{"compound": "TiRe/4H-SiC(0001) contact", "method": "r²SCAN", "interface energy [J/m²]": 1.63}
{"compound": "AuIn₂/Ge(001) contact", "method": "r²SCAN", "interface energy [J/m²]": 0.71}
{"compound": "YGa/SiGe(001) contact", "method": "r²SCAN", "interface energy [J/m²]": 0.03}
{"compound": "TiSb2 on 6H-SiC(0001)", "method": "r²SCAN", "interface energy [J/m²]": 1.89}
{"compound": "Pt2Sn3 on GaN(0001)", "method": "r²SCAN", "interface energy [J/m²]": 1.52}
{"compound": "TiSi/H-terminated diamond(110) contact", "method": "r²SCAN", "interface energy [J/m²]": 1.36}
{"compound": "TiSi₂/Si(111) contact, with segregated Er", "method": "r²SCAN", "interface energy [J/m²]": 0.95}
{"compound": "WSi₂/Si(110) contact, with segregated S", "method": "r²SCAN", "interface energy [J/m²]": 1.43}
{"compound": "CoSi/Si(110) contact, with segregated Li", "method": "r²SCAN", "interface energy [J/m²]": 1.23}
{"compound": "MgAu/GaN(0001̄) contact", "method": "r²SCAN", "interface energy [J/m²]": 1.21}
{"compound": "V₃Si/Si(110) contact, with segregated Sc", "method": "r²SCAN", "interface energy [J/m²]": 0.46}
{"compound": "WGe₂/4H-SiC(0001̄) contact", "method": "r²SCAN", "interface energy [J/m²]": 2.04}